Computed values

* wolframite-type gallium orthotantalate, (001) surface plane, 5.0-Å-thick slab: LDA (remark: doubtful: it includes the strain energy of another functional's geometry) surface energy γ 1.65 J m⁻²
* ordered In0.5Ga0.5Sb (space group Pmc2_1): HSE06 (remark: doubtful: it includes the strain energy of another functional's geometry) formation energy per atom -0.22 eV atom⁻¹
* Si6Ge5S (space group Pm), middle pair: PET-OMat-S (machine-learned potential) E_int of the pair (< 0 for attraction) 0.166 eV
* ordered Si0.5Ge0.375Sn0.125 (space group Amm2), Va_Si× defect (next to 2 Ge, 1 Si and 1 Sn), 32-atom supercell, referenced to the pure elements: r²SCAN+SOC (remark: doubtful: it includes the strain energy of another functional's geometry) energy of formation 1.64 eV
* In3RhIr2Mg3 (space group P-62m), (10-10) surface plane, 6.6-Å-thick slab: SCAN+rVV10 E_vac − EF 4.32 eV
* AgZr4 (space group I4/m), (110) surface plane, 15.1-Å-thick slab: PBEsol surface energy γ 2.30 J m⁻²
* L12 Ni3Ge (space group Pm-3m), Co_Ge defect, 1 in every 8 substituted: r²SCAN+rVV10 ΔE_sub 1.61 eV
* AgNi2PdSc4 (space group R-3m), Sc_Pd× defect, 32-atom supercell, referenced to the pure elements: r²SCAN+rVV10 energy of formation 2.90 eV